Calculated properties

crystal  space group  system  theory  density of states within about 0.2 eV of the Fermi level [states/eV per atom]  mean Fermi velocity [10⁵ m/s]
CuAgCoTi  P4mm, #99  at 4 gigapascals  LDA  0.872  2.341